Relaxed structures from a DFT study of these cases:
- O on C's site with added H near the interface of nitrided SiO2 on the polar faces of 4H-SiC
- O on C's site near the interface of nitrided SiO2 on the polar faces of 4H-SiC

They can include metastable forms and reference structures, such as a clean host or a free molecule. Learned potentials proposed many of the starting structures, and made any amorphous part.

A periodic cell (C82H3N13O63Si122), relaxed in r2SCAN:
283
Lattice="11.0972 0 0 -0.4268 11.089 0 -0.4669 -0.38 26.8402" pbc="T T T"
C 8.004 0.705 0.539
C 2.044 2.061 0.711
C 6.358 6.517 0.749
C 3.304 7.289 0.688
C 0.226 7.949 0.681
C 10.147 2.942 0.794
N 5.024 1.382 0.917
C 1.234 5.059 0.862
N 8.395 8.786 0.878
N 5.425 9.568 0.858
N 2.468 10.252 0.935
N 10.562 10.972 0.892
N 7.115 3.613 0.966
N 4.213 4.287 0.967
N 9.27 5.826 1.002
Si 7.124 10.008 1.244
Si 9.748 1.137 1.303
Si 6.7 1.908 1.344
Si 5.046 7.854 1.271
Si 2.012 8.552 1.324
Si 10.065 9.289 1.289
Si 1.595 0.326 1.355
Si 3.776 2.592 1.356
Si 0.782 3.333 1.424
Si 8.796 4.139 1.428
Si 5.861 4.78 1.432
Si 2.963 5.516 1.422
Si 8.068 7.078 1.397
Si 4.158 10.761 1.352
Si -0.139 6.251 1.463
C 1.598 0.379 3.244
C 9.706 1.136 3.209
C 6.732 1.863 3.233
C 5.014 7.773 3.188
C 2.012 8.498 3.221
C 10.146 9.239 3.204
C 7.153 10.029 3.171
C 4.165 10.737 3.239
C 3.732 2.595 3.254
C 0.766 3.334 3.293
C 8.852 4.091 3.296
C 5.875 4.83 3.299
C 2.902 5.564 3.29
C -0.1 6.287 3.314
C 8 7.058 3.273
Si 3.732 9.006 3.848
Si 8.86 10.489 3.837
Si 6.306 0.145 3.856
Si 3.306 0.873 3.881
Si 0.323 1.605 3.885
Si 8.43 2.356 3.884
Si 5.445 3.091 3.894
Si 2.473 3.831 3.913
Si 10.568 4.562 3.924
Si 7.576 5.33 3.919
Si 4.602 6.065 3.901
Si 1.611 6.786 3.901
Si 9.71 7.539 3.902
Si 6.719 8.299 3.851
Si 0.742 9.74 3.865
C 6.319 0.146 5.747
C 8.863 10.483 5.744
C 3.313 0.876 5.775
C 0.328 1.604 5.784
C 8.439 2.355 5.777
C 5.45 3.095 5.786
C 2.467 3.838 5.799
C 10.572 4.568 5.806
C 7.576 5.326 5.801
C 4.598 6.066 5.79
C 1.607 6.789 5.79
C 9.708 7.537 5.79
C 6.715 8.285 5.763
C 3.735 9.007 5.753
C 0.748 9.736 5.763
Si 1.609 0.364 6.397
Si 9.714 1.111 6.393
Si 6.734 1.865 6.401
Si 3.743 2.603 6.411
Si 0.76 3.333 6.42
Si 8.855 4.088 6.406
Si 5.868 4.826 6.419
Si 2.895 5.568 6.42
Si -0.108 6.305 6.411
Si 7.997 7.052 6.415
Si 5.013 7.787 6.41
Si 2.029 8.509 6.394
Si 10.138 9.26 6.405
Si 7.159 10.002 6.389
Si 4.191 10.741 6.354
C 4.219 10.748 8.226
C 1.629 0.337 8.304
C 9.719 1.107 8.272
C 6.735 1.873 8.292
C 3.74 2.606 8.295
C 0.761 3.326 8.306
C 8.847 4.095 8.28
C 5.858 4.825 8.308
C 2.892 5.573 8.304
C -0.111 6.313 8.291
C 7.994 7.048 8.309
C 5.006 7.784 8.306
C 2.028 8.513 8.293
C 10.138 9.264 8.299
C 7.163 10.001 8.284
Si 2.547 10.217 8.799
Si 8.009 0.636 8.929
Si 5.025 1.383 8.905
Si 2.052 2.053 8.929
Si 10.11 2.841 8.875
Si 7.147 3.603 8.931
Si 1.179 5.092 8.905
Si 9.283 5.812 8.935
Si 6.281 6.551 8.944
Si 0.309 8.034 8.944
Si 8.433 8.773 8.937
Si 5.467 9.498 8.919
Si -0.099 -0.11 8.954
Si 4.151 4.333 8.955
Si 3.297 7.295 8.977
O 2.945 10.052 10.447
C 10.084 2.844 10.724
C -0.186 -0.091 10.848
C 7.974 0.647 10.826
C 4.989 1.372 10.805
C 2.034 1.975 10.798
C 7.135 3.607 10.827
C 1.166 5.095 10.766
C 9.273 5.812 10.838
C 6.262 6.548 10.841
C 0.271 8.043 10.846
C 8.418 8.772 10.832
C 5.484 9.482 10.828
C 4.128 4.334 10.864
C 3.237 7.347 10.894
Si 0.737 3.301 11.18
Si 9.683 1.163 11.447
Si 6.695 1.886 11.432
Si 8.865 4.076 11.444
Si 7.981 7.051 11.442
Si 4.246 10.728 11.387
Si 3.677 2.586 11.473
Si 5.852 4.825 11.481
Si 2.832 5.58 11.504
Si -0.112 6.288 11.492
Si 4.974 7.767 11.496
Si 10.102 9.286 11.482
Si 7.153 10.003 11.453
Si 1.889 8.658 11.558
Si 1.469 0.266 11.695
C 0.715 3.337 12.905
C 9.697 1.19 13.347
C 6.657 1.895 13.3
C 7.985 7.069 13.309
C 7.098 10.021 13.339
C 4.077 10.71 13.28
C 3.666 2.617 13.382
C 8.884 4.064 13.366
C 5.888 4.84 13.397
C 2.813 5.519 13.441
C -0.139 6.274 13.446
C 4.957 7.738 13.424
C 1.943 8.502 13.428
C 10.1 9.325 13.402
C 1.512 0.462 13.643
Si 6.227 0.168 13.918
Si 8.379 2.371 13.932
Si 2.192 3.756 13.909
Si -0.391 4.413 13.912
Si 7.645 5.342 13.933
Si 3.661 8.987 13.941
Si 3.29 0.899 14.013
Si 0.317 1.879 13.969
Si 5.399 3.135 13.991
Si 9.664 7.596 13.97
Si 6.687 8.277 13.977
Si 8.79 10.57 13.954
Si 4.54 5.974 14.064
Si 1.555 6.742 14.104
Si 0.693 9.764 14.134
C 0.701 3.369 15.228
O 7.932 5.461 15.55
H 6.706 8.279 15.458
O 3.638 0.953 15.628
O 8.349 2.195 15.572
O 3.479 8.968 15.57
O 8.539 10.742 15.591
N 6.274 0.401 15.666
O 4.55 5.688 15.706
N 9.495 7.778 15.686
N 5.362 3.105 15.753
N 1.621 6.796 15.886
N 0.72 9.425 15.873
Si 7.894 0.749 16.189
Si 5.046 1.464 16.29
H 0.684 3.369 16.317
Si 2.128 8.439 16.315
Si 8.969 6.325 16.446
Si 5.004 4.497 16.738
O 10.335 5.449 16.728
Si -0.638 8.768 16.734
Si 0.597 6.253 17.198
O 6.116 5.165 17.726
O 7.87 0.854 17.768
O 3.906 3.93 17.833
O 8.203 6.783 17.765
O 0.012 7.676 17.759
O 2.598 8.407 17.841
O 4.899 1.513 17.907
O 9.723 9.677 17.854
Si 6.86 6.346 18.538
O 1.156 5.647 18.619
O 5.933 7.666 18.709
O 0.277 0.64 18.818
Si 3.988 2.586 18.75
O 2.507 1.983 18.957
Si 9.995 10.475 19.228
Si 7.601 0.387 19.282
O 6.021 10.331 19.347
Si 2.463 8.847 19.375
O 2.068 10.414 19.378
Si 1.716 0.734 19.563
O 8.997 -0.204 19.799
Si 5.524 8.828 19.763
O 7.428 5.808 19.946
Si 0.678 6.369 20.032
O 3.936 8.775 20.025
O 7.383 1.742 20.132
O 10.137 6.21 20.122
O 1.423 7.832 20.108
O 4.615 2.8 20.216
O -0.394 9.812 20.567
Si 8.8 5.516 20.755
O 8.919 3.887 20.864
O 1.41 0.867 21.164
O 6.221 8.432 21.16
Si 7.904 2.708 21.337
O 1.191 5.639 21.392
Si 5.12 2.615 21.736
Si 0.206 10.678 21.828
O 6.536 3.388 21.903
O 5.436 1.073 22.153
O 8.577 6.132 22.224
O 7.606 10.407 22.156
O 8.634 1.827 22.489
Si 6.609 9.197 22.513
O 3.974 3.12 22.743
O 10.527 0.055 22.778
O 1.263 9.91 22.791
Si 8.968 0.323 22.994
Si 1.296 5.779 22.994
O 5.319 9.813 23.261
O 2.357 6.915 23.434
Si 5.284 0.242 23.535
Si 7.734 6.603 23.497
O 7.338 8.156 23.466
O 1.828 4.372 23.56
O 6.403 5.695 23.662
O -0.094 6.136 23.726
O 3.723 0.225 23.869
Si 3.186 3.66 24.035
Si 2.04 10.355 24.15
O 8.62 0.008 24.562
O 4.598 7.314 24.687
O 6.144 0.879 24.775
O 4.205 4.676 24.776
Si 5.303 5.856 24.824
O 8.641 6.525 24.813
Si 3 7.519 24.779
O 2.577 9.053 24.919
O 1.512 0.125 25.124
O 2.659 2.528 25.064
Si 10.135 6.051 25.09
O -0.042 2.154 25.203
O 8.284 2.368 25.342
Si 7.608 0.869 25.506
O 10.002 4.467 25.455
Si 1.434 1.648 25.676
Si 9.749 2.91 25.815
O 2.538 6.699 26.112
O -0.275 7.145 26.112
O 6.141 5.858 26.2
H 0.809 4.683 26.611

A periodic cell (C82H3N13O63Si122), relaxed in r2SCAN:
283
Lattice="11.0972 0 0 -0.4268 11.089 0 -0.4669 -0.38 26.8402" pbc="T T T"
C 7.981 0.699 0.546
C 2.022 2.056 0.713
C 3.281 7.285 0.694
C 0.203 7.945 0.685
C 10.124 2.937 0.796
C 6.336 6.511 0.755
N 5 1.373 0.925
C 1.21 5.055 0.863
N 8.368 8.784 0.889
N 5.4 9.563 0.868
N 2.445 10.246 0.943
N 10.539 10.968 0.898
N 7.089 3.603 0.973
N 4.188 4.28 0.973
N 9.244 5.821 1.007
Si 9.724 1.133 1.308
Si 5.022 7.85 1.28
Si 1.989 8.548 1.331
Si 10.04 9.286 1.294
Si 7.098 10.005 1.255
Si 1.572 0.322 1.359
Si 6.676 1.897 1.352
Si 3.752 2.585 1.362
Si 0.758 3.329 1.424
Si 8.771 4.132 1.431
Si 5.837 4.773 1.435
Si 2.939 5.512 1.425
Si 8.043 7.072 1.404
Si 4.134 10.754 1.362
Si -0.164 6.246 1.464
C 1.573 0.374 3.25
C 9.678 1.13 3.213
C 6.704 1.851 3.245
C 4.988 7.769 3.199
C 1.987 8.494 3.23
C 10.119 9.235 3.21
C 7.121 10.026 3.188
C 3.707 2.587 3.26
C 0.74 3.33 3.291
C 8.825 4.084 3.298
C 5.851 4.824 3.301
C 2.877 5.561 3.293
C -0.125 6.284 3.317
C 7.974 7.053 3.278
C 4.136 10.729 3.251
Si 8.831 10.483 3.845
Si 6.268 0.136 3.884
Si 3.282 0.865 3.892
Si 0.295 1.601 3.882
Si 8.401 2.349 3.889
Si 5.422 3.086 3.899
Si 2.448 3.826 3.91
Si 10.541 4.556 3.921
Si 7.551 5.325 3.922
Si 4.579 6.058 3.903
Si 1.585 6.783 3.906
Si 9.684 7.534 3.904
Si 6.694 8.294 3.86
Si 3.705 9.003 3.863
Si 0.715 9.735 3.871
C 6.263 0.132 5.793
C 3.283 0.869 5.79
C 0.297 1.603 5.776
C 8.406 2.346 5.781
C 5.428 3.089 5.787
C 2.442 3.832 5.792
C 10.543 4.563 5.801
C 7.553 5.32 5.803
C 4.576 6.057 5.789
C 1.582 6.787 5.799
C 9.682 7.533 5.791
C 6.69 8.279 5.768
C 3.704 9 5.777
C 0.719 9.732 5.772
C 8.828 10.477 5.752
Si 1.574 0.366 6.389
Si 9.684 1.107 6.388
Si 6.702 1.857 6.42
Si 3.723 2.601 6.406
Si 0.732 3.332 6.405
Si 8.827 4.079 6.408
Si 5.849 4.819 6.422
Si 2.873 5.559 6.411
Si -0.136 6.298 6.407
Si 7.973 7.046 6.42
Si 4.992 7.776 6.412
Si 2 8.509 6.412
Si 10.106 9.254 6.408
Si 7.122 9.994 6.41
Si 4.127 10.724 6.422
C 1.575 0.359 8.287
C 9.688 1.104 8.263
C 6.701 1.857 8.305
C 3.728 2.606 8.281
C 0.736 3.332 8.287
C 8.824 4.083 8.279
C 5.846 4.816 8.31
C 2.875 5.563 8.29
C -0.139 6.302 8.283
C 7.976 7.044 8.312
C 4.989 7.772 8.298
C 1.994 8.508 8.329
C 10.108 9.257 8.303
C 7.117 9.993 8.299
C 4.112 10.72 8.355
Si -0.137 -0.11 8.931
Si 7.988 0.628 8.937
Si 4.991 1.377 8.948
Si 2.038 2.08 8.881
Si 10.09 2.835 8.867
Si 4.144 4.328 8.949
Si 1.162 5.092 8.887
Si 9.259 5.801 8.935
Si 6.27 6.541 8.947
Si 3.293 7.277 8.945
Si 0.27 8.012 8.946
Si 2.396 10.223 8.906
Si 7.13 3.586 8.953
Si 8.399 8.772 8.958
Si 5.417 9.482 8.956
C 2.064 2.027 10.745
C 10.098 2.837 10.716
C 1.172 5.1 10.747
O 2.142 10.14 10.738
C -0.11 -0.104 10.838
C 8.028 0.644 10.815
C 4.995 1.437 10.809
C 7.152 3.593 10.841
C 9.272 5.804 10.834
C 6.272 6.541 10.84
C 8.412 8.789 10.842
C 5.435 9.43 10.819
C 4.143 4.341 10.857
C 3.272 7.308 10.851
C 0.268 8.008 10.854
Si 0.739 3.324 11.151
Si 9.71 1.149 11.443
Si 8.867 4.065 11.443
Si 7.988 7.061 11.441
Si 1.54 0.411 11.508
Si 6.715 1.83 11.488
Si 3.715 2.606 11.473
Si 5.879 4.815 11.484
Si 2.844 5.55 11.493
Si -0.128 6.262 11.49
Si 4.994 7.755 11.497
Si 1.945 8.444 11.482
Si 10.097 9.274 11.483
Si 7.088 10.055 11.513
Si 4.751 10.908 11.706
C 0.755 3.331 12.873
C 9.737 1.173 13.343
C 8.006 7.055 13.305
C 1.979 8.512 13.337
C 6.717 1.938 13.353
C 3.705 2.614 13.378
C 8.925 4.06 13.362
C 5.91 4.845 13.398
C 2.834 5.512 13.425
C -0.118 6.256 13.441
C 4.977 7.731 13.413
C 10.129 9.313 13.388
C 7.158 9.981 13.396
C 4.121 10.71 13.44
C 1.614 0.404 13.455
Si 6.292 0.176 13.895
Si 0.365 1.84 13.887
Si 2.232 3.737 13.894
Si -0.359 4.385 13.901
Si 7.673 5.333 13.927
Si 3.696 8.992 13.931
Si 3.35 0.891 14.026
Si 8.425 2.378 13.953
Si 5.448 3.144 14.009
Si 9.679 7.587 13.959
Si 6.716 8.261 13.996
Si 8.822 10.549 13.975
Si 4.564 5.975 14.059
Si 1.573 6.734 14.074
Si 0.725 9.743 14.065
C 0.756 3.294 15.193
O 7.956 5.456 15.545
H 6.695 8.209 15.476
O 8.435 2.207 15.592
O 3.491 8.904 15.551
O 8.596 10.761 15.609
N 6.33 0.433 15.694
O 3.638 0.993 15.653
O 4.547 5.691 15.701
N 9.511 7.783 15.672
N 5.377 3.119 15.766
N 0.748 9.434 15.812
N 1.632 6.801 15.853
Si 7.94 0.77 16.207
Si 5.082 1.467 16.298
H 0.738 3.26 16.282
Si 2.139 8.436 16.301
Si 8.989 6.327 16.434
Si 5.01 4.506 16.739
O 10.362 5.449 16.698
Si -0.616 8.788 16.698
Si 0.614 6.261 17.174
O 6.124 5.186 17.716
O 0.042 7.694 17.719
O 7.946 0.88 17.791
O 3.917 3.944 17.844
O 8.233 6.78 17.76
O 2.598 8.424 17.827
O 9.776 9.698 17.836
O 4.92 1.528 17.92
Si 6.88 6.358 18.526
O 1.163 5.662 18.602
O 5.963 7.686 18.694
O 0.28 0.663 18.844
Si 4.004 2.596 18.756
O 2.521 1.994 18.974
Si 10.014 10.476 19.228
Si 7.63 0.388 19.285
O 6.03 10.35 19.331
Si 2.472 8.859 19.363
O 2.074 10.425 19.373
Si 1.726 0.746 19.577
Si 5.54 8.846 19.744
O 9.004 -0.255 19.806
O 7.438 5.814 19.936
Si 0.686 6.378 20.022
O 3.95 8.783 20.001
O 10.145 6.218 20.115
O 1.436 7.838 20.094
O 7.419 1.733 20.154
O 4.631 2.815 20.224
O -0.37 9.808 20.564
Si 8.807 5.525 20.752
O 8.93 3.897 20.873
O 6.231 8.451 21.146
O 1.425 0.863 21.181
Si 7.924 2.712 21.352
O 1.195 5.652 21.386
Si 5.131 2.616 21.743
Si 0.213 10.672 21.832
O 6.551 3.383 21.917
O 5.435 1.07 22.152
O 8.573 6.146 22.217
O 7.589 10.432 22.171
O 8.66 1.841 22.509
Si 6.602 9.208 22.507
O 10.527 0.039 22.778
O 3.987 3.116 22.756
O 1.264 9.899 22.799
Si 8.973 0.329 23.007
Si 1.294 5.78 22.99
O 5.302 9.805 23.252
O 2.346 6.92 23.441
Si 5.276 0.236 23.53
O 1.832 4.371 23.543
Si 7.727 6.612 23.49
O 7.333 8.165 23.458
O 6.394 5.706 23.663
O -0.098 6.124 23.728
O 3.715 0.227 23.871
Si 3.183 3.66 24.036
Si 2.035 10.355 24.157
O 8.626 0.012 24.577
O 4.587 7.316 24.698
O 6.137 0.864 24.774
O 4.197 4.679 24.781
Si 5.295 5.86 24.827
O 8.633 6.531 24.807
Si 2.989 7.522 24.788
O 2.572 9.057 24.933
O 1.502 0.128 25.124
O 2.643 2.534 25.068
Si 10.124 6.048 25.088
O -0.06 2.155 25.206
O 8.261 2.368 25.349
Si 7.597 0.864 25.511
O 9.979 4.466 25.458
Si 1.419 1.65 25.676
Si 9.728 2.909 25.817
O 2.521 6.699 26.117
O -0.291 7.142 26.116
O 6.13 5.859 26.206
H 0.787 4.681 26.613

A periodic cell (C82H3N13O63Si122, charge +1, net moment 1 μB), relaxed in r2SCAN:
283
Lattice="11.0972 0 0 -0.4268 11.089 0 -0.4669 -0.38 26.8402" pbc="T T T"
C 7.979 0.698 0.546
C 2.02 2.055 0.713
C 3.279 7.284 0.693
C 0.201 7.944 0.683
C 10.122 2.936 0.795
C 6.335 6.51 0.754
N 4.997 1.372 0.927
C 1.208 5.053 0.864
N 8.365 8.783 0.89
N 5.398 9.562 0.869
N 2.442 10.245 0.945
N 10.536 10.967 0.899
N 7.086 3.601 0.975
N 4.186 4.278 0.975
N 9.241 5.819 1.009
Si 9.721 1.132 1.303
Si 6.673 1.896 1.349
Si 5.02 7.848 1.274
Si 1.986 8.546 1.327
Si 10.038 9.284 1.289
Si 7.095 10.005 1.251
Si 1.569 0.321 1.354
Si 3.749 2.583 1.358
Si 0.757 3.327 1.42
Si 8.769 4.13 1.427
Si 5.834 4.771 1.432
Si 2.937 5.51 1.422
Si 8.041 7.071 1.401
Si 4.131 10.753 1.358
Si -0.166 6.244 1.46
C 9.675 1.129 3.213
C 6.7 1.849 3.247
C 4.986 7.768 3.199
C 1.984 8.492 3.23
C 10.116 9.234 3.209
C 7.119 10.024 3.189
C 1.57 0.373 3.251
C 3.705 2.585 3.261
C 0.738 3.328 3.292
C 8.823 4.082 3.298
C 5.848 4.823 3.303
C 2.875 5.558 3.294
C -0.128 6.281 3.316
C 7.972 7.052 3.279
C 4.133 10.728 3.252
Si 8.828 10.482 3.84
Si 6.265 0.134 3.879
Si 3.279 0.864 3.887
Si 0.29 1.6 3.877
Si 8.398 2.347 3.885
Si 5.419 3.084 3.895
Si 2.446 3.823 3.907
Si 10.539 4.554 3.915
Si 7.549 5.323 3.917
Si 4.576 6.058 3.9
Si 1.583 6.779 3.899
Si 9.682 7.532 3.898
Si 6.691 8.293 3.856
Si 3.703 9.001 3.858
Si 0.712 9.733 3.864
C 6.259 0.131 5.796
C 3.28 0.868 5.792
C 0.289 1.602 5.776
C 8.402 2.344 5.783
C 5.425 3.088 5.79
C 2.441 3.828 5.797
C 10.541 4.56 5.8
C 7.551 5.319 5.802
C 4.574 6.059 5.793
C 1.578 6.781 5.795
C 9.68 7.53 5.79
C 6.687 8.278 5.771
C 3.701 8.998 5.778
C 0.716 9.73 5.77
C 8.825 10.475 5.754
Si 1.567 0.366 6.378
Si 9.678 1.105 6.386
Si 6.698 1.856 6.414
Si 3.722 2.598 6.405
Si 0.729 3.329 6.4
Si 8.825 4.077 6.4
Si 5.846 4.819 6.416
Si 2.871 5.557 6.406
Si -0.138 6.295 6.399
Si 7.971 7.044 6.411
Si 4.99 7.779 6.411
Si 1.995 8.502 6.398
Si 10.105 9.251 6.4
Si 7.119 9.993 6.404
Si 4.122 10.722 6.415
C 1.564 0.361 8.277
C 9.679 1.101 8.272
C 6.698 1.857 8.309
C 3.73 2.601 8.293
C 0.734 3.328 8.29
C 8.823 4.081 8.278
C 5.844 4.818 8.311
C 2.873 5.56 8.291
C -0.142 6.296 8.281
C 7.975 7.041 8.311
C 4.988 7.778 8.311
C 1.987 8.495 8.315
C 10.107 9.254 8.303
C 7.114 9.993 8.305
C 4.103 10.718 8.363
Si -0.142 -0.111 8.926
Si 7.979 0.628 8.935
Si 4.995 1.374 8.948
Si 2.035 2.076 8.876
Si 10.089 2.834 8.865
Si 7.129 3.591 8.938
Si 4.143 4.328 8.945
Si 1.16 5.089 8.883
Si 9.259 5.797 8.928
Si 6.268 6.543 8.943
Si 3.288 7.275 8.938
Si 0.266 8.004 8.937
Si 8.4 8.767 8.938
Si 2.372 10.212 8.871
Si 5.416 9.49 8.955
C 2.071 2.024 10.744
C 10.095 2.833 10.718
C 1.171 5.097 10.748
O 2.047 10.1 10.685
C -0.125 -0.102 10.839
C 7.993 0.637 10.838
C 5.032 1.417 10.842
C 7.154 3.612 10.836
C 9.269 5.798 10.833
C 6.27 6.55 10.841
C 3.273 7.31 10.848
C 8.419 8.775 10.835
C 4.146 4.339 10.858
C 0.254 7.992 10.852
C 5.446 9.48 10.856
Si 0.741 3.321 11.149
Si 9.704 1.149 11.446
Si 8.876 4.068 11.445
Si 7.989 7.047 11.443
Si 1.533 0.41 11.503
Si 6.734 1.897 11.463
Si 3.718 2.607 11.477
Si 5.872 4.827 11.487
Si 2.844 5.548 11.492
Si -0.132 6.253 11.492
Si 4.992 7.76 11.503
Si 1.927 8.431 11.473
Si 10.106 9.271 11.483
Si 7.145 10.004 11.476
Si 4.375 10.817 11.579
C 0.756 3.328 12.874
C 9.744 1.173 13.344
C 6.711 1.896 13.334
C 8.006 7.061 13.306
C 1.982 8.522 13.329
C 3.707 2.615 13.379
C 8.92 4.056 13.365
C 5.915 4.839 13.4
C 2.836 5.513 13.426
C -0.116 6.255 13.444
C 4.977 7.729 13.416
C 10.123 9.313 13.387
C 7.133 10.012 13.363
C 4.189 10.728 13.421
C 1.626 0.398 13.457
Si 0.376 1.839 13.893
Si 2.232 3.74 13.896
Si -0.356 4.383 13.908
Si 7.675 5.335 13.935
Si 3.703 8.994 13.928
Si 6.302 0.175 13.997
Si 3.364 0.896 14.023
Si 8.431 2.37 13.95
Si 5.444 3.137 14.011
Si 9.683 7.585 13.966
Si 6.712 8.266 13.986
Si 8.823 10.558 13.967
Si 4.563 5.969 14.066
Si 1.577 6.738 14.081
Si 0.723 9.744 14.07
C 0.762 3.292 15.197
O 7.964 5.46 15.547
H 6.709 8.25 15.466
O 3.482 8.946 15.541
O 3.658 0.98 15.646
O 8.43 2.208 15.588
O 8.583 10.755 15.599
N 6.341 0.435 15.734
O 4.552 5.687 15.702
N 9.509 7.789 15.673
N 5.388 3.117 15.766
N 0.744 9.441 15.809
N 1.645 6.814 15.853
Si 7.964 0.777 16.234
Si 5.078 1.48 16.322
H 0.746 3.259 16.285
Si 2.14 8.453 16.306
Si 8.999 6.329 16.442
O 10.378 5.456 16.685
Si -0.618 8.793 16.704
Si 5.02 4.51 16.75
Si 0.626 6.267 17.18
O 6.138 5.191 17.713
O 0.049 7.7 17.715
O 7.969 0.891 17.809
O 3.923 3.944 17.843
O 8.246 6.778 17.765
O 2.606 8.446 17.824
O 9.774 9.705 17.833
O 4.918 1.535 17.933
Si 6.892 6.361 18.536
O 1.173 5.667 18.602
O 5.979 7.691 18.688
O 0.295 0.657 18.839
Si 4.006 2.607 18.778
O 2.526 2.003 18.99
Si 10.027 10.474 19.234
Si 7.645 0.391 19.308
O 6.045 10.354 19.325
Si 2.485 8.867 19.37
O 2.093 10.434 19.384
Si 1.734 0.749 19.59
Si 5.556 8.849 19.745
O 9.019 -0.256 19.817
O 7.449 5.811 19.939
Si 0.697 6.38 20.029
O 3.966 8.782 19.995
O 10.155 6.22 20.114
O 1.448 7.839 20.088
O 7.432 1.739 20.166
O 4.648 2.834 20.232
O -0.354 9.8 20.56
Si 8.818 5.529 20.761
O 8.941 3.903 20.886
O 6.249 8.453 21.142
O 1.421 0.863 21.189
Si 7.938 2.717 21.369
O 1.206 5.654 21.389
Si 5.141 2.623 21.756
Si 0.218 10.662 21.838
O 6.564 3.383 21.933
O 5.436 1.072 22.15
O 8.579 6.162 22.218
O 7.579 10.447 22.173
O 8.681 1.843 22.518
Si 6.603 9.212 22.509
O 10.526 0.017 22.779
O 3.992 3.12 22.762
O 1.272 9.893 22.8
Si 8.977 0.327 23.013
Si 1.3 5.781 22.995
O 5.293 9.802 23.241
O 2.353 6.923 23.444
Si 5.274 0.234 23.526
O 1.836 4.373 23.549
Si 7.73 6.622 23.492
O 7.337 8.176 23.463
O 6.396 5.716 23.662
O -0.095 6.124 23.728
O 3.715 0.229 23.871
Si 3.187 3.662 24.042
Si 2.038 10.354 24.16
O 8.632 0.01 24.582
O 4.591 7.319 24.713
O 6.138 0.857 24.771
O 4.201 4.681 24.787
Si 5.299 5.862 24.828
O 8.636 6.535 24.809
Si 2.992 7.524 24.792
O 2.575 9.059 24.941
O 1.502 0.127 25.124
O 2.646 2.535 25.073
Si 10.126 6.048 25.085
O -0.06 2.155 25.205
O 8.258 2.368 25.351
Si 7.596 0.862 25.508
O 9.978 4.467 25.46
Si 1.419 1.65 25.672
Si 9.727 2.909 25.813
O 2.517 6.698 26.119
O -0.289 7.14 26.117
O 6.137 5.855 26.208
H 0.786 4.679 26.613
